DFT (PBE) predicts that Zr2GeSiO8 [I-4, no. 82] (biaxially strained by -1% in the (001) plane) has a calculated lowest direct bandgap of 4.212 eV.
MACE-MPA-0+D3(BJ) (machine-learned potential) gives TiSiO4 (titanium orthosilicate) [F-43m, no. 216] an atomic volume of 20.7 Å³ per atom.
PET-OMat-S (machine-learned potential) predicts that ZnHgS2 [R3m, no. 160] (+3% biaxial strain in (0001), no Poisson relaxation) has a frequency of the lowest Γ-point optical mode (negative values denote imaginary frequencies) of 43.63 cm-1.
DFT (r2SCAN) predicts that Hf3ZrSi4 [Pm, no. 6] (at 2 gigapascals) has an atomic volume of 16.9 Å³ per atom.